Calculated properties

orthorhombic Ni2Si (Pnma), vanadium diffusion by exchange with a vacancy, replacing nickel, paired with a nickel vacancy, b the shortest and c the longest axis by DFT-r2SCAN => Bader charge of V (at the transition state) 0.96 e, magnetic moment of V (at the transition state) 1.30 μB, relaxation volume (at the transition state) 3.0 Å³, shortest V-Si distance (at the transition state) 2.39 Å, shortest V-Ni distance (at the transition state) 2.54 Å
α-cristobalite SiO2(101) surface with 4.9 single silanol groups per nm², V atom (in ClH2NOV; bonded to O, N and Cl, and to O of the surface) of the adsorbed product of the step O-VOCl2* + NH3 → O-VOCl(NH2)* + HCl (earlier: VOCl3 binds at O-H and loses Cl as HCl), surface concentration Γ = 0.61 nm⁻² by r2SCAN on r2SCAN+rVV10 geometries (remark: the product may have lower forms; less sure, as electrons probably drifted into a level that the hole pulls down) => Bader charge of V (with the core hole, counting its charge) 1.78 e, adsorbate's gain of Bader electrons with the core hole (which overstates the charge transfer) 0.42